Calculations on MoCl5 adsorbed on a full inhibitor layer of methanethiol (bound by MeSH + OH* → CH3S* + H2O; 4.5 per nm²) on a-Al2O3 with a surface OH coverage of 7.2 per nm² (lateral cell area 1.11 nm², under 10 Pa of gas) with transition-state theory on HSE06-D3(BJ)//r2SCAN+rVV10 (remark: not checked against measurements; one patch of a glass that a learned potential made; the slab has a lower form; with estimated vibrations) yield a log₁₀ of the equilibrium fractional surface coverage of the undissociated molecule at 400 °C, reactions excluded of -3.6.
Calculations on HfI4 adsorbed on a full inhibitor layer of butylphosphonic acid (bound by BuPO3H2 → PC4H10O3* + ½ H2; 5.4 per nm²) on bare W(110) (1.48 nm² cell, gas at 10 Pa) with transition-state theory on optB88-vdW//r2SCAN+rVV10 (remark: not checked against measurements; with estimated vibrations) yield a log₁₀ of the equilibrium fractional surface coverage of the undissociated molecule at 250 °C, reactions excluded of -7.4.
Calculations on bis(tert-butylimido)bis(dimethylamido)molybdenum adsorbed on a full inhibitor layer of trimethoxy(propyl)silane (bound by Si(nPr)(OMe)3 → SiC5H13O2* + CH2O* + ½ H2; 2.0 per nm²) on bare molybdenum(110) (lateral cell area 1.54 nm², under 10 Pa of gas) with transition-state theory on r2SCAN+rVV10 (remark: not checked against measurements; with estimated vibrations) yield a log₁₀ of the equilibrium fractional surface coverage of the undissociated molecule at 250 °C, reactions excluded of -8.0.
With transition-state theory on HSE06-D3(BJ)//r2SCAN+rVV10, we obtain for HfCl4 adsorbed on a full inhibitor layer of ethanol (bound by EtOH + OH* → C2H5O* + H2O; 4.7 per nm²) on a-Ta2O5 with a surface OH coverage of 4.7 per nm² (lateral cell area 1.27 nm², under 10 Pa of gas) (remark: not checked against measurements; one patch of a glass that a learned potential made; the slab has a lower form; with estimated vibrations) a log₁₀ of the equilibrium fractional surface coverage of the undissociated molecule at 250 °C, reactions excluded of -8.0.
Calculations on tetrakis(dimethylamido)hafnium adsorbed on a full inhibitor layer of trimethoxy(propyl)silane (bound by Si(nPr)(OMe)3 + H* → SiC5H13O2* + CH4O; 2.5 per nm²), less one molecule per cell, on a-HfO2 with a surface OH coverage of 6.7 per nm² (lateral cell area 1.19 nm², under 10 Pa of gas) with transition-state theory on rev-vdW-DF2//r2SCAN+rVV10 (remark: not checked against measurements; one patch of a glass that a learned potential made; with estimated vibrations) yield a log₁₀ of the equilibrium fractional surface coverage of the undissociated molecule at 250 °C, reactions excluded of -8.5.
With transition-state theory on rev-vdW-DF2//r2SCAN+rVV10, we obtain for MoCl5 adsorbed on a full inhibitor layer of CF3COOH (bound by CF3COOH → C2O2F3* + ½ H2; 5.6 per nm²), less one molecule per cell, on bare TiN(100) surface (lateral cell area 1.78 nm², under 10 Pa of gas) (remark: not checked against measurements; with estimated vibrations) a log₁₀ of the equilibrium fractional surface coverage of the undissociated molecule at 400 °C, reactions excluded of -11.2.
With transition-state theory on optB88-vdW//r2SCAN+rVV10, we obtain for methoxo(methyl)bis(methylcyclopentadienyl)hafnium adsorbed on a full inhibitor layer of acetic acid (bound by AcOH + OH* → C2H3O2* + H2O; 3.4 per nm²) on amorphous SiO2 with 4.1 OH per nm² (1.45 nm² cell, gas at 10 Pa) (remark: not checked against measurements; one patch of a glass that a learned potential made; the slab has a lower form; with estimated vibrations) a log₁₀ of the equilibrium fractional surface coverage of the undissociated molecule at 250 °C, reactions excluded of -4.9.
With transition-state theory on rev-vdW-DF2//r2SCAN+rVV10, we obtain for HfCl4 adsorbed on a full inhibitor layer of butanal (bound by butanal → C4H7O* + ½ H2; 3.8 per nm²), less one molecule per cell, on bare ruthenium(0001) (lateral cell area 1.57 nm², under 10 Pa of gas) (remark: not checked against measurements; the inhibitors move aside, over an unknown barrier; with estimated vibrations) a log₁₀ of the equilibrium fractional surface coverage of the undissociated molecule at 250 °C, reactions excluded of 0.0.